DFT results

Crystal; Symmetry; Theory; Remark; Magnetic moment [μB/atom]
SnNbS2; R-3m; r2SCAN+rVV10; -; 0.00
NbCoGe; F-43m; DFT-PBEsol; -; 0.00
BiTa3O9; P21/m; hybrid DFT (HSE06); -; 0.00
PbLa8Ta3O21; C2/m; r2SCANh; -; 0.00
Pd4TlAs2; R-3m; DFT (r2SCAN); -; 0.00
Ga6SbIO14F2; P1; optB86b-vdW; -; 0.00
CeTe2O6; Pbcn; DFT (r2SCAN); -; 0.00
RbGeCl3 (rubidium germanium chloride); P21/m; r2SCAN+rVV10; -; 0.00
TiVMnFe; F-43m; DFT (r2SCAN); -; 0.27
Nb2Ni8TlBi2; I4/mmm; DFT (r2SCAN); -; 0.00
Y2CrO6; P42/nnm; DFT (r2SCAN); -; 0.00
Na20Ag3BiGe8Se28; P2; HSEsol; -; 0.00
ZrOSe; P4/nmm; DFT (r2SCAN); -; 0.00
CsSrRu3IrAs4; Pmm2; DFT (r2SCAN); -; 0.00
CsBe11Hf12VTe12; Cm; r2SCAN+rVV10; -; 0.00
LaFeGe2O7; C2; DFT (r2SCAN); -; 0.00
Hg2InGa2AlS8; P-4; HSE06+D3; -; 0.00
ordered Ta0.5Nb0.5S2; Pm; r2SCAN+rVV10; -; 0.00
Be3NbN3; P-6m2; DFT (r2SCAN); -; 0.00
MgSi7P2; I-4m2; DFT (r2SCAN); -; 0.00
TaMo7N12; Cm; DFT (r2SCAN); -; 0.00
PbCu4Au3O12; P2; DFT (r2SCAN); -; 0.00
alpha-Fe2O(PO4); -; r2SCAN+U; -; 0.00
Er7Os4Ag3; P4/mmm; DFT (r2SCAN); 4f moments left out; 0.00